Relaxed structures from a DFT study of Bi on Rh's site at the 1/2⟨110⟩ edge dislocation in Rh (Fm-3m)

They can include metastable forms and reference structures, such as a clean host or a free molecule. Learned potentials proposed many of the starting structures, and made any amorphous part.

The defect in the dipole's cell (BiRh743), relaxed in PBEsol with the first 502 atoms held:
744
Lattice="41.6992 0 0 0.0692 26.1953 2.3156 0 0 9.2623" pbc="T T T"
Rh 16.78 1.034 0.742
Rh 36.153 1.019 0.745
Rh 14 1.176 0.719
Rh 11.214 1.309 0.691
Rh 22.491 7.32 0.716
Rh 25.157 7.276 0.715
Rh 27.825 7.275 0.715
Rh 30.493 7.317 0.715
Rh 19.832 7.403 0.717
Rh 33.156 7.396 0.716
Rh 17.188 7.516 0.725
Rh 35.806 7.503 0.72
Rh 38.43 7.634 0.739
Rh 25.084 0.738 0.801
Rh 27.861 0.737 0.801
Rh 22.314 0.795 0.788
Rh 30.628 0.792 0.788
Rh 19.55 0.901 0.766
Rh 33.389 0.894 0.767
Rh 14.578 7.658 0.751
Rh 12.017 7.824 0.811
Rh 41.007 7.792 0.788
Rh 1.848 7.905 0.868
Rh 4.384 7.889 0.949
Rh 9.481 7.899 0.9
Rh 6.939 7.875 0.963
Rh 7.033 3.547 1.344
Rh 12.718 3.399 1.441
Rh 1.308 3.503 1.411
Rh 9.903 3.521 1.391
Rh 4.162 3.551 1.354
Rh 23.942 16.073 1.432
Rh 26.51 16.068 1.42
Rh 29.078 16.066 1.433
Rh 23.738 2.932 1.529
Rh 26.478 2.904 1.532
Rh 29.216 2.93 1.529
Rh 20.998 3.008 1.517
Rh 31.953 3.004 1.519
Rh 18.252 3.119 1.499
Rh 34.696 3.109 1.502
Rh 37.447 3.234 1.481
Rh 15.493 3.253 1.474
Rh 40.213 3.371 1.452
Rh 21.224 9.548 1.485
Rh 23.859 9.484 1.477
Rh 26.498 9.463 1.474
Rh 29.138 9.481 1.477
Rh 31.776 9.541 1.483
Rh 18.597 9.649 1.496
Rh 34.407 9.638 1.492
Rh 15.987 9.783 1.515
Rh 37.022 9.764 1.509
Rh 13.395 9.936 1.548
Rh 21.361 16.123 1.467
Rh 31.661 16.115 1.47
Rh 34.248 16.243 1.51
Rh 18.775 16.253 1.508
Rh 16.181 16.405 1.539
Rh 10.809 10.058 1.59
Rh 13.569 16.535 1.557
Rh 5.607 5.671 1.94
Rh 2.731 5.662 2.002
Rh 8.459 5.662 1.965
Rh 11.401 5.601 2.108
Rh 25.235 18.293 2.093
Rh 27.79 18.286 2.097
Rh 16.992 5.339 2.244
Rh 35.967 5.327 2.25
Rh 14.24 5.472 2.208
Rh 38.702 5.452 2.223
Rh 41.498 5.583 2.156
Rh 22.575 11.704 2.241
Rh 25.194 11.664 2.229
Rh 27.812 11.662 2.229
Rh 30.432 11.698 2.241
Rh 22.695 18.273 2.163
Rh 30.329 18.262 2.172
Rh 20.159 18.365 2.249
Rh 22.426 5.138 2.272
Rh 25.132 5.09 2.277
Rh 27.836 5.09 2.277
Rh 30.541 5.136 2.273
Rh 19.714 5.225 2.262
Rh 33.25 5.219 2.264
Rh 19.958 11.789 2.258
Rh 33.052 11.78 2.257
Rh 17.351 11.916 2.278
Rh 35.662 11.901 2.276
Rh 14.754 12.065 2.305
Rh 12.157 12.201 2.336
Rh 32.866 18.359 2.256
Rh 17.592 18.531 2.305
Rh 14.976 18.669 2.328
Rh 18.145 25.012 2.33
Rh 34.92 25 2.33
Rh 15.367 25.154 2.306
Rh 12.598 25.284 2.283
Rh 23.721 24.787 2.385
Rh 26.539 24.764 2.396
Rh 29.353 24.784 2.384
Rh 20.931 24.876 2.357
Rh 32.139 24.871 2.355
Rh 15.391 1.105 3.046
Rh 37.538 1.086 3.05
Rh 12.607 1.247 3.021
Rh 9.82 1.358 2.991
Rh 23.824 7.293 3.031
Rh 26.491 7.27 3.03
Rh 29.16 7.291 3.031
Rh 21.16 7.357 3.032
Rh 31.826 7.352 3.031
Rh 34.484 7.447 3.033
Rh 18.507 7.456 3.035
Rh 15.878 7.583 3.05
Rh 37.122 7.566 3.042
Rh 21.312 13.932 3.018
Rh 23.912 13.874 2.99
Rh 26.507 13.86 2.98
Rh 29.102 13.869 2.991
Rh 31.704 13.924 3.019
Rh 34.305 14.039 3.05
Rh 26.473 0.73 3.118
Rh 20.932 0.843 3.093
Rh 23.698 0.76 3.112
Rh 29.246 0.758 3.112
Rh 32.009 0.839 3.093
Rh 18.166 0.966 3.069
Rh 34.77 0.955 3.071
Rh 13.291 7.742 3.093
Rh 39.725 7.71 3.074
Rh 0.58 7.864 3.14
Rh 18.713 14.05 3.051
Rh 16.117 14.2 3.079
Rh 13.514 14.338 3.102
Rh 16.527 20.783 3.133
Rh 13.798 20.905 3.111
Rh 3.115 7.908 3.229
Rh 10.748 7.88 3.169
Rh 19.302 20.645 3.183
Rh 33.753 20.635 3.176
Rh 5.66 7.875 3.282
Rh 8.213 7.888 3.255
Rh 22.202 20.537 3.324
Rh 30.872 20.53 3.307
Rh 25.11 20.503 3.421
Rh 27.954 20.499 3.417
Rh 2.727 3.541 3.696
Rh 5.598 3.55 3.658
Rh 8.47 3.543 3.677
Rh 11.318 3.47 3.736
Rh 25.227 16.07 3.738
Rh 27.792 16.065 3.739
Rh 25.108 2.911 3.847
Rh 27.847 2.91 3.847
Rh 22.369 2.965 3.84
Rh 30.584 2.962 3.841
Rh 19.627 3.06 3.824
Rh 33.324 3.054 3.827
Rh 16.875 3.184 3.803
Rh 36.07 3.17 3.808
Rh 14.108 3.325 3.774
Rh 38.828 3.302 3.783
Rh 41.604 3.441 3.75
Rh 22.541 9.511 3.796
Rh 25.179 9.468 3.791
Rh 27.818 9.467 3.79
Rh 30.457 9.506 3.795
Rh 19.909 9.594 3.805
Rh 33.093 9.586 3.803
Rh 17.29 9.713 3.82
Rh 35.717 9.698 3.815
Rh 38.323 9.835 3.837
Rh 14.689 9.859 3.846
Rh 22.653 16.088 3.763
Rh 30.368 16.08 3.765
Rh 20.069 16.18 3.804
Rh 32.954 16.171 3.806
Rh 17.48 16.331 3.841
Rh 12.102 10.006 3.884
Rh 9.517 10.087 3.924
Rh 14.877 16.474 3.865
Rh 20.824 22.717 3.941
Rh 32.239 22.713 3.938
Rh 18.038 22.864 3.904
Rh 15.274 23.003 3.876
Rh 23.664 22.631 3.999
Rh 26.537 22.621 4.026
Rh 29.408 22.625 3.994
Rh 9.921 5.642 4.338
Rh 4.181 5.672 4.271
Rh 7.027 5.668 4.258
Rh 1.252 5.631 4.398
Rh 23.962 18.278 4.437
Rh 26.513 18.297 4.4
Rh 29.061 18.266 4.444
Rh 15.623 5.404 4.545
Rh 12.839 5.542 4.488
Rh 40.089 5.519 4.515
Rh 26.503 11.659 4.543
Rh 21.428 18.301 4.524
Rh 31.596 18.293 4.532
Rh 23.779 5.109 4.591
Rh 26.484 5.084 4.593
Rh 29.188 5.107 4.591
Rh 21.071 5.178 4.583
Rh 31.895 5.173 4.585
Rh 18.355 5.279 4.57
Rh 34.607 5.27 4.573
Rh 37.33 5.388 4.554
Rh 21.266 11.741 4.565
Rh 23.885 11.679 4.55
Rh 29.122 11.675 4.55
Rh 31.743 11.733 4.564
Rh 18.653 11.848 4.583
Rh 34.359 11.836 4.581
Rh 16.052 11.989 4.606
Rh 13.456 12.138 4.636
Rh 18.882 18.449 4.597
Rh 16.289 18.604 4.635
Rh 16.755 25.083 4.633
Rh 13.981 25.221 4.61
Rh 22.324 24.823 4.688
Rh 25.126 24.769 4.709
Rh 27.951 24.767 4.708
Rh 30.748 24.82 4.686
Rh 19.538 24.941 4.658
Rh 33.53 24.933 4.658
Rh 11.214 1.309 5.322
Rh 22.491 7.32 5.347
Rh 25.157 7.276 5.346
Rh 27.825 7.275 5.346
Rh 30.493 7.317 5.347
Rh 19.832 7.403 5.348
Rh 33.156 7.396 5.347
Rh 22.613 13.896 5.318
Rh 25.21 13.864 5.298
Rh 27.803 13.86 5.298
Rh 30.403 13.889 5.319
Rh 20.012 13.984 5.35
Rh 25.084 0.738 5.432
Rh 27.861 0.737 5.432
Rh 22.314 0.795 5.419
Rh 30.628 0.792 5.419
Rh 19.55 0.901 5.397
Rh 33.389 0.894 5.398
Rh 16.78 1.034 5.373
Rh 36.153 1.019 5.376
Rh 14 1.176 5.35
Rh 17.188 7.516 5.356
Rh 35.806 7.503 5.351
Rh 38.43 7.634 5.37
Rh 14.578 7.658 5.382
Rh 12.017 7.824 5.443
Rh 41.007 7.792 5.419
Rh 33.005 13.975 5.351
Rh 17.415 14.124 5.381
Rh 14.817 14.272 5.407
Rh 15.16 20.847 5.436
Rh 1.848 7.905 5.5
Rh 9.481 7.899 5.531
Rh 32.336 20.574 5.542
Rh 17.906 20.715 5.468
Rh 4.384 7.889 5.58
Rh 6.939 7.875 5.594
Rh 20.728 20.582 5.555
Rh 23.672 20.511 5.707
Rh 26.531 20.5 5.743
Rh 29.397 20.505 5.696
Rh 1.308 3.503 6.042
Rh 7.033 3.547 5.975
Rh 9.903 3.521 6.022
Rh 4.162 3.551 5.985
Rh 20.998 3.008 6.148
Rh 18.252 3.119 6.13
Rh 34.696 3.109 6.133
Rh 37.447 3.234 6.112
Rh 15.493 3.252 6.105
Rh 12.718 3.399 6.072
Rh 40.213 3.371 6.083
Rh 21.224 9.548 6.116
Rh 23.859 9.484 6.108
Rh 26.498 9.463 6.105
Rh 29.138 9.481 6.108
Rh 31.776 9.541 6.114
Rh 18.597 9.649 6.127
Rh 34.407 9.638 6.123
Rh 15.987 9.783 6.147
Rh 37.022 9.764 6.14
Rh 21.361 16.123 6.098
Rh 23.942 16.073 6.063
Rh 26.51 16.068 6.051
Rh 29.078 16.066 6.064
Rh 31.661 16.115 6.101
Rh 34.248 16.243 6.141
Rh 18.775 16.253 6.139
Rh 23.738 2.932 6.16
Rh 26.478 2.904 6.163
Rh 29.216 2.93 6.161
Rh 31.953 3.004 6.15
Rh 13.395 9.936 6.179
Rh 10.809 10.058 6.221
Rh 16.181 16.405 6.17
Rh 13.569 16.535 6.188
Rh 19.427 22.79 6.237
Rh 33.633 22.782 6.235
Rh 16.654 22.935 6.205
Rh 13.897 23.066 6.181
Rh 25.101 22.624 6.336
Rh 27.972 22.62 6.333
Rh 22.235 22.659 6.284
Rh 30.832 22.655 6.279
Rh 2.731 5.662 6.633
Rh 5.607 5.671 6.571
Rh 8.459 5.662 6.597
Rh 11.401 5.601 6.739
Rh 25.235 18.293 6.724
Rh 27.79 18.286 6.728
Rh 14.24 5.472 6.839
Rh 41.498 5.583 6.787
Rh 22.695 18.273 6.794
Rh 30.329 18.262 6.803
Rh 22.426 5.138 6.903
Rh 25.132 5.09 6.908
Rh 27.836 5.09 6.908
Rh 30.541 5.136 6.904
Rh 19.714 5.225 6.893
Rh 33.25 5.219 6.895
Rh 16.992 5.339 6.875
Rh 35.967 5.327 6.881
Rh 38.702 5.452 6.854
Rh 22.575 11.704 6.872
Rh 25.194 11.664 6.86
Rh 27.812 11.662 6.861
Rh 30.432 11.698 6.872
Rh 19.958 11.789 6.889
Rh 33.052 11.78 6.888
Rh 17.351 11.916 6.909
Rh 35.662 11.901 6.907
Rh 14.754 12.065 6.936
Rh 20.159 18.365 6.88
Rh 32.866 18.359 6.887
Rh 17.592 18.531 6.936
Rh 15.367 25.154 6.937
Rh 12.598 25.284 6.914
Rh 12.157 12.201 6.967
Rh 14.976 18.669 6.959
Rh 23.721 24.787 7.016
Rh 26.539 24.764 7.027
Rh 29.353 24.784 7.015
Rh 20.931 24.876 6.988
Rh 32.139 24.871 6.986
Rh 18.145 25.012 6.961
Rh 34.92 25 6.961
Rh 9.82 1.358 7.622
Rh 21.312 13.932 7.649
Rh 23.912 13.874 7.621
Rh 26.507 13.86 7.611
Rh 29.102 13.869 7.622
Rh 31.704 13.924 7.65
Rh 26.473 0.73 7.749
Rh 20.932 0.843 7.724
Rh 23.698 0.76 7.743
Rh 29.246 0.758 7.742
Rh 32.009 0.839 7.724
Rh 18.166 0.966 7.7
Rh 34.77 0.955 7.702
Rh 15.391 1.105 7.677
Rh 37.538 1.086 7.681
Rh 12.607 1.247 7.652
Rh 23.824 7.293 7.662
Rh 26.491 7.27 7.661
Rh 29.16 7.291 7.662
Rh 21.16 7.357 7.663
Rh 31.826 7.352 7.662
Rh 34.484 7.447 7.663
Rh 18.507 7.456 7.666
Rh 15.878 7.583 7.681
Rh 37.122 7.566 7.673
Rh 13.291 7.742 7.723
Rh 39.725 7.71 7.705
Rh 34.305 14.039 7.682
Rh 18.713 14.05 7.682
Rh 16.117 14.2 7.711
Rh 13.514 14.338 7.733
Rh 13.798 20.905 7.742
Rh 0.58 7.864 7.771
Rh 10.748 7.88 7.8
Rh 19.302 20.645 7.814
Rh 33.753 20.635 7.808
Rh 16.527 20.783 7.764
Rh 3.115 7.909 7.86
Rh 5.66 7.875 7.913
Rh 8.213 7.888 7.885
Rh 30.872 20.53 7.938
Rh 22.202 20.537 7.955
Rh 27.955 20.499 8.048
Rh 25.11 20.503 8.052
Rh 2.727 3.541 8.327
Rh 5.598 3.55 8.288
Rh 8.47 3.543 8.308
Rh 16.874 3.183 8.434
Rh 36.07 3.17 8.439
Rh 14.108 3.325 8.405
Rh 38.828 3.302 8.414
Rh 41.604 3.441 8.381
Rh 11.318 3.469 8.366
Rh 22.541 9.511 8.427
Rh 25.179 9.468 8.421
Rh 27.818 9.467 8.421
Rh 30.457 9.506 8.426
Rh 19.909 9.594 8.436
Rh 33.093 9.586 8.434
Rh 35.717 9.698 8.446
Rh 22.653 16.088 8.394
Rh 25.227 16.07 8.369
Rh 27.792 16.065 8.37
Rh 30.368 16.08 8.396
Rh 20.069 16.18 8.434
Rh 32.954 16.171 8.437
Rh 25.108 2.911 8.478
Rh 27.847 2.91 8.478
Rh 22.369 2.965 8.471
Rh 30.584 2.962 8.472
Rh 19.627 3.06 8.455
Rh 33.324 3.054 8.457
Rh 17.29 9.713 8.451
Rh 38.323 9.835 8.468
Rh 14.689 9.859 8.477
Rh 12.102 10.006 8.515
Rh 17.48 16.331 8.471
Rh 14.877 16.474 8.496
Rh 18.038 22.864 8.535
Rh 15.274 23.003 8.507
Rh 9.517 10.087 8.555
Rh 23.664 22.631 8.631
Rh 29.408 22.625 8.625
Rh 20.824 22.717 8.572
Rh 32.239 22.713 8.569
Rh 26.537 22.621 8.657
Rh 4.181 5.672 8.902
Rh 7.027 5.668 8.889
Rh 1.251 5.631 9.029
Rh 9.921 5.642 8.969
Rh 26.513 18.297 9.031
Rh 12.839 5.542 9.119
Rh 40.089 5.519 9.145
Rh 23.962 18.278 9.068
Rh 29.061 18.266 9.075
Rh 23.779 5.109 9.221
Rh 26.484 5.084 9.224
Rh 29.188 5.107 9.222
Rh 21.071 5.178 9.214
Rh 31.895 5.173 9.216
Rh 18.355 5.279 9.201
Rh 34.607 5.27 9.204
Rh 15.623 5.404 9.176
Rh 37.33 5.388 9.185
Rh 21.266 11.741 9.196
Rh 23.885 11.679 9.181
Rh 26.503 11.659 9.174
Rh 29.122 11.675 9.181
Rh 31.743 11.733 9.195
Rh 18.653 11.848 9.214
Rh 34.359 11.836 9.212
Rh 16.052 11.989 9.237
Rh 21.428 18.301 9.155
Rh 31.596 18.293 9.163
Rh 18.882 18.449 9.228
Rh 13.981 25.221 9.241
Rh 13.456 12.138 9.266
Rh 16.289 18.604 9.266
Rh 22.324 24.823 9.319
Rh 25.126 24.769 9.34
Rh 27.95 24.767 9.339
Rh 30.748 24.82 9.317
Rh 19.538 24.941 9.289
Rh 33.53 24.933 9.288
Rh 16.755 25.083 9.264
Rh 22.613 13.896 9.949
Rh 25.21 13.864 9.928
Rh 27.803 13.861 9.929
Rh 30.403 13.889 9.95
Rh 20.012 13.984 9.981
Rh 33.005 13.975 9.982
Rh 17.415 14.124 10.012
Rh 14.817 14.272 10.038
Rh 17.906 20.715 10.099
Rh 15.16 20.847 10.066
Rh 20.728 20.582 10.186
Rh 32.336 20.574 10.173
Rh 23.673 20.511 10.338
Rh 29.397 20.505 10.327
Rh 26.531 20.5 10.374
Rh 16.654 22.935 10.836
Rh 13.897 23.066 10.812
Rh 22.235 22.659 10.915
Rh 30.833 22.655 10.91
Rh 19.427 22.79 10.867
Rh 33.633 22.782 10.866
Rh 25.101 22.624 10.966
Rh 27.972 22.619 10.964
Rh 38.924 1.155 0.723
Rh 0.004 1.288 0.698
Rh 2.791 1.383 0.668
Rh 5.602 1.41 0.654
Rh 8.424 1.391 0.663
Rh 39.619 9.909 1.538
Rh 36.84 16.388 1.539
Rh 0.507 10.04 1.578
Rh 3.093 10.1 1.615
Rh 5.664 10.098 1.633
Rh 8.23 10.097 1.623
Rh 39.449 16.515 1.557
Rh 0.375 16.608 1.566
Rh 10.945 16.631 1.567
Rh 3.026 16.681 1.58
Rh 5.678 16.698 1.577
Rh 8.313 16.688 1.574
Rh 7.065 25.439 2.248
Rh 38.261 12.04 2.299
Rh 40.86 12.178 2.329
Rh 35.432 18.519 2.308
Rh 38.044 18.652 2.327
Rh 1.629 18.845 2.28
Rh 12.336 18.779 2.334
Rh 40.687 18.76 2.329
Rh 4.372 18.896 2.279
Rh 7.02 18.896 2.33
Rh 9.682 18.858 2.333
Rh 37.691 25.137 2.309
Rh 40.455 25.265 2.286
Rh 1.516 25.378 2.263
Rh 9.837 25.387 2.261
Rh 1.765 12.262 2.361
Rh 4.366 12.296 2.385
Rh 6.961 12.305 2.388
Rh 9.558 12.278 2.368
Rh 40.31 1.225 3.028
Rh 1.396 1.343 2.999
Rh 4.192 1.405 2.975
Rh 7.018 1.408 2.972
Rh 2.968 21.125 3.045
Rh 36.901 14.181 3.077
Rh 39.499 14.314 3.098
Rh 0.409 14.4 3.111
Rh 10.903 14.438 3.119
Rh 3.044 14.471 3.133
Rh 5.676 14.485 3.136
Rh 8.288 14.491 3.134
Rh 36.515 20.768 3.131
Rh 39.237 20.887 3.112
Rh 0.256 20.991 3.097
Rh 11.09 21.005 3.098
Rh 5.677 21.091 3.088
Rh 8.385 21.069 3.092
Rh 35.54 16.317 3.842
Rh 1.562 23.218 3.84
Rh 9.787 23.217 3.841
Rh 4.309 23.277 3.831
Rh 7.049 23.268 3.834
Rh 40.913 9.979 3.872
Rh 1.802 10.08 3.914
Rh 4.38 10.101 3.944
Rh 6.947 10.097 3.947
Rh 38.139 16.452 3.864
Rh 1.673 16.593 3.872
Rh 4.377 16.64 3.879
Rh 12.261 16.588 3.878
Rh 40.755 16.564 3.876
Rh 7 16.697 3.89
Rh 9.632 16.663 3.886
Rh 35.016 22.853 3.903
Rh 37.774 22.987 3.877
Rh 12.526 23.125 3.856
Rh 40.521 23.108 3.856
Rh 36.963 11.97 4.603
Rh 39.56 12.112 4.63
Rh 34.142 18.441 4.602
Rh 36.736 18.588 4.638
Rh 13.658 18.728 4.647
Rh 39.346 18.71 4.649
Rh 36.306 25.069 4.634
Rh 39.073 25.203 4.612
Rh 0.134 25.329 4.589
Rh 11.218 25.341 4.586
Rh 2.901 25.415 4.569
Rh 8.454 25.42 4.568
Rh 5.678 25.45 4.562
Rh 0.461 12.226 4.663
Rh 10.857 12.247 4.668
Rh 3.066 12.289 4.692
Rh 5.665 12.301 4.707
Rh 8.258 12.297 4.697
Rh 0.259 18.804 4.65
Rh 11.006 18.823 4.65
Bi 3.002 18.888 4.654
Rh 5.746 18.903 4.652
Rh 8.369 18.883 4.652
Rh 0.002 1.289 5.33
Rh 2.79 1.383 5.301
Rh 5.605 1.411 5.286
Rh 8.424 1.391 5.295
Rh 38.923 1.155 5.355
Rh 35.602 14.109 5.38
Rh 38.202 14.251 5.405
Rh 1.73 14.447 5.444
Rh 12.21 14.394 5.426
Rh 40.81 14.374 5.424
Rh 9.593 14.472 5.444
Rh 37.874 20.832 5.436
Rh 40.585 20.947 5.422
Rh 9.74 21.044 5.41
Rh 12.445 20.958 5.419
Rh 1.569 21.091 5.428
Rh 4.365 21.147 5.423
Rh 7.043 21.092 5.407
Rh 4.357 14.488 5.456
Rh 6.975 14.505 5.455
Rh 35.14 20.702 5.464
Rh 39.619 9.908 6.169
Rh 0.508 10.041 6.209
Rh 3.093 10.099 6.248
Rh 36.84 16.388 6.171
Rh 39.451 16.517 6.187
Rh 0.384 16.616 6.199
Rh 3.025 16.621 6.248
Rh 10.945 16.631 6.199
Rh 5.668 16.706 6.209
Rh 8.31 16.69 6.205
Rh 36.397 22.921 6.205
Rh 39.142 23.052 6.183
Rh 0.174 23.181 6.172
Rh 11.156 23.176 6.163
Rh 2.935 23.253 6.151
Rh 5.697 23.295 6.156
Rh 8.424 23.251 6.153
Rh 5.664 10.1 6.264
Rh 8.23 10.097 6.255
Rh 38.262 12.041 6.931
Rh 35.432 18.519 6.94
Rh 37.689 25.138 6.94
Rh 40.454 25.267 6.918
Rh 1.518 25.379 6.895
Rh 4.287 25.441 6.88
Rh 7.066 25.441 6.88
Rh 9.838 25.389 6.892
Rh 40.86 12.179 6.961
Rh 1.763 12.265 6.994
Rh 4.367 12.299 7.018
Rh 6.96 12.306 7.019
Rh 9.557 12.279 7
Rh 38.044 18.652 6.963
Rh 1.63 18.843 7.023
Rh 12.336 18.779 6.965
Rh 40.687 18.765 6.973
Rh 4.373 18.894 7.025
Rh 7.02 18.9 6.974
Rh 9.682 18.858 6.969
Rh 1.397 1.343 7.628
Rh 4.192 1.405 7.604
Rh 7.016 1.406 7.603
Rh 40.313 1.223 7.659
Rh 36.902 14.181 7.708
Rh 39.504 14.316 7.73
Rh 0.421 14.423 7.75
Rh 39.235 20.889 7.742
Rh 0.243 20.997 7.731
Rh 11.09 21.005 7.73
Rh 2.968 21.062 7.716
Rh 5.689 21.099 7.722
Rh 8.387 21.071 7.723
Rh 10.902 14.439 7.75
Rh 3.044 14.465 7.781
Rh 5.665 14.508 7.773
Rh 8.284 14.493 7.765
Rh 36.514 20.768 7.763
Rh 40.914 9.981 8.503
Rh 1.801 10.08 8.546
Rh 35.542 16.317 8.473
Rh 38.143 16.454 8.496
Rh 1.702 16.649 8.531
Rh 12.259 16.588 8.509
Rh 40.763 16.568 8.508
Rh 4.35 16.695 8.536
Rh 6.992 16.701 8.522
Rh 9.628 16.665 8.517
Rh 35.017 22.853 8.534
Rh 37.773 22.987 8.509
Rh 12.526 23.125 8.487
Rh 40.516 23.11 8.493
Rh 1.562 23.207 8.466
Rh 9.788 23.218 8.473
Rh 4.309 23.265 8.458
Rh 7.053 23.269 8.47
Rh 4.38 10.102 8.576
Rh 6.946 10.099 8.578
Rh 36.962 11.97 9.233
Rh 34.142 18.441 9.233
Rh 39.072 25.204 9.245
Rh 0.136 25.324 9.222
Rh 11.219 25.342 9.218
Rh 2.901 25.41 9.201
Rh 5.677 25.445 9.194
Rh 8.454 25.421 9.201
Rh 39.56 12.111 9.26
Rh 0.461 12.231 9.292
Rh 10.857 12.247 9.299
Rh 3.066 12.293 9.322
Rh 5.664 12.306 9.336
Rh 8.258 12.296 9.327
Rh 36.735 18.588 9.269
Rh 13.659 18.728 9.279
Rh 39.361 18.71 9.28
Rh 0.302 18.808 9.282
Rh 11.008 18.823 9.282
Rh 3 18.876 9.283
Rh 5.703 18.902 9.284
Rh 8.354 18.883 9.283
Rh 36.305 25.07 9.266
Rh 35.603 14.109 10.011
Rh 38.201 14.25 10.035
Rh 1.609 21.034 10.028
Rh 9.736 21.043 10.041
Rh 12.443 20.958 10.05
Rh 4.326 21.087 10.023
Rh 7.034 21.089 10.038
Rh 12.21 14.394 10.057
Rh 40.807 14.373 10.052
Rh 1.73 14.457 10.078
Rh 4.357 14.5 10.09
Rh 6.978 14.504 10.083
Rh 9.594 14.471 10.074
Rh 35.142 20.702 10.095
Rh 37.878 20.831 10.066
Rh 40.593 20.944 10.053
Rh 36.398 22.921 10.836
Rh 39.148 23.049 10.814
Rh 0.195 23.16 10.793
Rh 8.419 23.248 10.784
Rh 11.155 23.175 10.794
Rh 2.935 23.261 10.764
Rh 5.677 23.273 10.778
Rh 4.289 25.44 11.51
